Calculated properties

## Y4GeN3 [No. 194]
DFT-r2SCAN results
current spin polarization P (majority minus minority): 0.00 %
smallest principal value of the plasma frequency tensor: 1.30 eV
max. eigenvalue of the ωp tensor: 3.79 eV
resistivity–mean free path product: 34.6 10⁻¹⁶ Ω m²
product of bulk resistivity and mean free path along the most favourable axis: 24.9 10⁻¹⁶ Ω m²
ρ × λ (worst-case axis): 163.0 10⁻¹⁶ Ω m²

## GaZr4Se8 [No. 216]
r2SCAN+rVV10 results
current spin polarization P (majority minus minority): 0.00 %
vF (rms): 2.80 10⁵ m/s
smallest principal value of the plasma frequency tensor: 1.79 eV
resistivity–mean free path product: 45.7 10⁻¹⁶ Ω m²
product of bulk resistivity and mean free path along the most favourable axis: 45.7 10⁻¹⁶ Ω m²
ρ × λ (worst-case axis): 45.7 10⁻¹⁶ Ω m²

## CaCu4In [No. 216]
DFT-r2SCAN results
current spin polarization P (majority minus minority): 0.00 %
smallest principal value of the plasma frequency tensor: 5.12 eV
max. eigenvalue of the ωp tensor: 5.12 eV
resistivity–mean free path product: 11.8 10⁻¹⁶ Ω m²
product of bulk resistivity and mean free path along the most favourable axis: 11.8 10⁻¹⁶ Ω m²
ρ × λ (worst-case axis): 11.8 10⁻¹⁶ Ω m²

## Ni2Se3 [P-31c]
DFT-r2SCAN results
current spin polarization P (majority minus minority): 2 %
smallest principal value of the plasma frequency tensor: 2.25 eV
max. eigenvalue of the ωp tensor: 3.02 eV
resistivity–mean free path product: 28.4 10⁻¹⁶ Ω m²
product of bulk resistivity and mean free path along the most favourable axis: 21.2 10⁻¹⁶ Ω m²
ρ × λ (worst-case axis): 34.2 10⁻¹⁶ Ω m²

## BaCuP [No. 194]
DFT-r2SCAN results
current spin polarization P (majority minus minority): 0.00 %
smallest principal value of the plasma frequency tensor: 1.00 eV
max. eigenvalue of the ωp tensor: 1.60 eV
resistivity–mean free path product: 103.5 10⁻¹⁶ Ω m²
product of bulk resistivity and mean free path along the most favourable axis: 86.3 10⁻¹⁶ Ω m²
ρ × λ (worst-case axis): 171.9 10⁻¹⁶ Ω m²

## AuTl2Sn3 [No. 8]
DFT-r2SCAN results
current spin polarization P (majority minus minority): 0.00 %
smallest principal value of the plasma frequency tensor: 3.71 eV
max. eigenvalue of the ωp tensor: 4.91 eV
resistivity–mean free path product: 20.2 10⁻¹⁶ Ω m²
product of bulk resistivity and mean free path along the most favourable axis: 17.1 10⁻¹⁶ Ω m²
ρ × λ (worst-case axis): 28.5 10⁻¹⁶ Ω m²

## VReBe4 [No. 216]
DFT-r2SCAN results
current spin polarization P (majority minus minority): 0.00 %
smallest principal value of the plasma frequency tensor: 1.92 eV
max. eigenvalue of the ωp tensor: 1.92 eV
resistivity–mean free path product: 54.7 10⁻¹⁶ Ω m²
product of bulk resistivity and mean free path along the most favourable axis: 54.7 10⁻¹⁶ Ω m²
ρ × λ (worst-case axis): 54.7 10⁻¹⁶ Ω m²

## KPb4Se5 [No. 12]
DFT-r2SCAN results
current spin polarization P (majority minus minority): 0.00 %
smallest principal value of the plasma frequency tensor: 1.34 eV
max. eigenvalue of the ωp tensor: 1.97 eV
resistivity–mean free path product: 41.3 10⁻¹⁶ Ω m²
product of bulk resistivity and mean free path along the most favourable axis: 33.7 10⁻¹⁶ Ω m²
ρ × λ (worst-case axis): 61.8 10⁻¹⁶ Ω m²

## Li2LaTa2O7 [No. 139]
DFT-r2SCAN results
current spin polarization P (majority minus minority): 0.00 %
smallest principal value of the plasma frequency tensor: 0.13 eV
max. eigenvalue of the ωp tensor: 3.18 eV
resistivity–mean free path product: 39.5 10⁻¹⁶ Ω m²
product of bulk resistivity and mean free path along the most favourable axis: 26.3 10⁻¹⁶ Ω m²
vF (rms): 5.39 10⁵ m/s

## AgZn3 [No. 187]
DFT-r2SCAN results
current spin polarization P (majority minus minority): 0.00 %
smallest principal value of the plasma frequency tensor: 8.16 eV
max. eigenvalue of the ωp tensor: 8.32 eV
resistivity–mean free path product: 10.0 10⁻¹⁶ Ω m²
product of bulk resistivity and mean free path along the most favourable axis: 9.6 10⁻¹⁶ Ω m²
ρ × λ (worst-case axis): 11.0 10⁻¹⁶ Ω m²

## Sc3Bi2Se [No. 71]
DFT-r2SCAN results
current spin polarization P (majority minus minority): 0.00 %
smallest principal value of the plasma frequency tensor: 2.79 eV
max. eigenvalue of the ωp tensor: 3.53 eV
resistivity–mean free path product: 23.5 10⁻¹⁶ Ω m²
product of bulk resistivity and mean free path along the most favourable axis: 18.8 10⁻¹⁶ Ω m²
ρ × λ (worst-case axis): 30.6 10⁻¹⁶ Ω m²

## τ-MnAl [P4/mmm]
DFT-r2SCAN results
current spin polarization P (majority minus minority): 0.00 %
smallest principal value of the plasma frequency tensor: 3.30 eV
max. eigenvalue of the ωp tensor: 5.44 eV
resistivity–mean free path product: 15.3 10⁻¹⁶ Ω m²
product of bulk resistivity and mean free path along the most favourable axis: 9.4 10⁻¹⁶ Ω m²
ρ × λ (worst-case axis): 22.3 10⁻¹⁶ Ω m²

## Sc2Ge3 [Immm]
DFT-r2SCAN results
current spin polarization P (majority minus minority): 0.00 %
smallest principal value of the plasma frequency tensor: 3.11 eV
max. eigenvalue of the ωp tensor: 5.77 eV
resistivity–mean free path product: 15.4 10⁻¹⁶ Ω m²
product of bulk resistivity and mean free path along the most favourable axis: 9.5 10⁻¹⁶ Ω m²
ρ × λ (worst-case axis): 26.2 10⁻¹⁶ Ω m²

## ZrPdSb [Pnma]
DFT-r2SCAN results
current spin polarization P (majority minus minority): 0.00 %
smallest principal value of the plasma frequency tensor: 2.01 eV
max. eigenvalue of the ωp tensor: 2.87 eV
resistivity–mean free path product: 28.3 10⁻¹⁶ Ω m²
product of bulk resistivity and mean free path along the most favourable axis: 21.5 10⁻¹⁶ Ω m²
ρ × λ (worst-case axis): 39.5 10⁻¹⁶ Ω m²

## Ta2GaSb3 [P-4m2]
DFT-r2SCAN results
current spin polarization P (majority minus minority): 0.00 %
smallest principal value of the plasma frequency tensor: 1.75 eV
max. eigenvalue of the ωp tensor: 2.13 eV
resistivity–mean free path product: 44.2 10⁻¹⁶ Ω m²
product of bulk resistivity and mean free path along the most favourable axis: 37.8 10⁻¹⁶ Ω m²
ρ × λ (worst-case axis): 66.8 10⁻¹⁶ Ω m²

## HgSnSe [No. 67]
r2SCAN+rVV10 results
current spin polarization P (majority minus minority): 0.00 %
vF (rms): 9.46 10⁵ m/s
smallest principal value of the plasma frequency tensor: 2.90 eV
resistivity–mean free path product: 44.9 10⁻¹⁶ Ω m²
product of bulk resistivity and mean free path along the most favourable axis: 32.8 10⁻¹⁶ Ω m²
ρ × λ (worst-case axis): 55.4 10⁻¹⁶ Ω m²